DFT results

| compound | symmetry | system | functional | remark | result |
|---|---|---|---|---|---|
| Y4BiTe3 | #139 | neutral yttrium-site vacancy (VY) (next to 1 Bi and 5 Te), 40-atom cell | r²SCAN+SOC | - | average DOS within approximately ±0.4 eV of the Fermi level 0.465 states/eV per atom |
| MnCo7 | #225 | - | r²SCAN | - | average DOS within approximately ±0.4 eV of the Fermi level 0.691 states/eV per atom; spin polarization near the Fermi level -56.23 %; maximum site-projected spin moment 3.380 μB |
| Sc5As4Se | #87 | - | HSE06 | - | average DOS within approximately ±0.4 eV of the Fermi level 0.202 states/eV per atom |
| rock-salt ScN | - | antimony at the scandium position (SbSc), 1 in 16 | r²SCAN | - | average DOS within approximately ±0.4 eV of the Fermi level 0.171 states/eV per atom |
| PdAl2 | #225 | - | r²SCAN | - | average DOS within approximately ±0.4 eV of the Fermi level 0.379 states/eV per atom |
| In4Se3S2 | #12 | silicon at the indium position (SiIn) (next to 3 S and 3 Se), 1 in 12 | PBEsol | - | average DOS within approximately ±0.4 eV of the Fermi level 0.246 states/eV per atom |
| CoPt4Ni3Si8 | #6 | iron at the platinum position (FePt) (site 1 of 4), 1 in 8 | r²SCAN | - | average DOS within approximately ±0.4 eV of the Fermi level 0.256 states/eV per atom |
| Mg3CuAl3Ge2 | P31m | Ni substituting for Ge, 1 in 6 | HISS | - | average DOS within approximately ±0.4 eV of the Fermi level 0.208 states/eV per atom |
| D019 Fe3Ge | - | lead at the germanium position (PbGe), 25% Pb | r²SCAN | - | average DOS within approximately ±0.4 eV of the Fermi level 0.566 states/eV per atom; spin polarization near the Fermi level -31.76 %; cell spin magnetic moment 31.14 μB; maximum site-projected spin moment 2.712 μB |
| Y6PtIn2 | P-62m | Pb substituting for In, 1 in 6 | PBEsol | - | average DOS within approximately ±0.4 eV of the Fermi level 1.321 states/eV per atom |
| CuAl3 | #164 | silicon at the aluminum position (SiAl) (site 3 of 7), 2.08% Si | HISS | doubtful: differences from other cells or methods may come from unequal k-meshes, smearings or other settings | average DOS within approximately ±0.4 eV of the Fermi level 0.282 states/eV per atom |
| Pd3Se2 | #146 | - | HSE03 | - | average DOS within approximately ±0.4 eV of the Fermi level 0.317 states/eV per atom |